Simulation summary

In2AlGaSe4 (space group P1)
functional: r²SCAN
formation enthalpy: -0.69 eV per atom

trigonal Al3In3NP5 (space group P3m1), uniaxial strain ∥ [1-100]: +1.5%
functional: GGA-PBEsol
remark: without LO-TO splitting
maximum zone-center phonon frequency (no LO-TO splitting): 510 1/cm

orthorhombic HfSi2GeSe8 (space group Cmm2)
functional: GGA-PBEsol
formation enthalpy: -0.31 eV per atom

tetragonal InScAg2S4 (space group I-4), under +3.6% shear between [001] and [100]
functional: r²SCAN
average nearest-neighbor distance: 2.480 angstrom
d_min(In–first shell): 2.469 angstrom
longest In–X distance (X = first-shell neighbor): 2.477 angstrom

monoclinic ordered AgGaS0.5Te1.5 (space group C2), external pressure of 4.5 GPa
functional: PET-MAD-S 1.6 (machine-learned potential)
remark: without LO-TO splitting
maximum zone-center phonon frequency (no LO-TO splitting): 347 1/cm

orthorhombic NiLa2Sb (space group Amm2)
functional: MACE-MPA-0 (machine-learned potential)
formation enthalpy: -0.70 eV per atom

monoclinic La2Ge2S3OCl2 (space group Pm)
functional: MACE-MPA-0 (machine-learned potential)
formation enthalpy: -1.70 eV per atom

cubic Al2PdF6 (space group Fm-3m), constrained to the PdTl2F6 lattice
functional: GGA-PBEsol
remark: without LO-TO splitting
maximum zone-center phonon frequency (no LO-TO splitting): 578 1/cm